DFT results

Within HSE06 hybrid DFT, trigonal Ag$_{3}$Ca$_{2}$Mg (P$\bar{3}$m1, trigonal) is found to have a density of states within about 0.4 eV of the Fermi level of 0.426 states/eV per atom.
Within HSE06 hybrid DFT, a (110) film of Mg4ZnGa (about 12 Å thick, with Al for the outermost Ga) is found to have a calculated band gap of 0.0 eV.
Within DFT (PBEsol), a film with its surfaces parallel to the (11$\bar{2}$0) planes of gadolinium sesquioxide (Gd$_{2}$O$_{3}$) (with a thickness of about 7 Å) is found to have a lattice constant a of 5.835 Å, a lattice constant b of 6.412 Å, a mean distance to the nearest neighbour of 2.186 Å and a height between the outermost atoms of 5.746 Å.
A two-dimensional (2D) nanosheet of hexagonal GaNi$_{3}$Te$_{2}$ (P6$_{3}$/mmc, hexagonal) (layer count 4) was studied in PBEsol+DMFT, where its largest lasting moment of a d shell in the paramagnet equals 0.088 μB, its largest instantaneous moment of a d shell equals 0.999 μB and its mass enhancement of the quasiparticles equals 1.311.
Within DFT-LDA, triclinic AsGe$_{2}$HgP$_{3}$Zn (P1, triclinic) is found to have an energy of mixing from Hg2Ge2P3As and Zn2Ge2P3As in the C2 structure of 6.187 meV/atom.
the tetragonal Ag$_{5}$CaMg(100) surface (I$\bar{4}$m2, tetragonal) (3.5-Å-thick slab) was studied in r2SCAN meta-GGA (remark: doubtful), where its density of states within about 0.2 eV of the Fermi level equals 0.330 states/eV per atom.
Within r²SCAN+rVV10+SOC, the (110) surface of La2InGa (P4/mmm) (8.0 Å film) is found to have a density of states within about 0.2 eV of the Fermi level of 1.021 states/eV per atom.
Within HSE12s, the (101) surface of Ti4WGe3 (I4/mcm) (9.0 Å film) is found to have a calculated band gap of 0.0 eV.